Calculated properties

Bi2NdLi3 in P-3m1 was studied in HSE06, where its total magnetic moment per atom equals 0.6 μ_B/atom.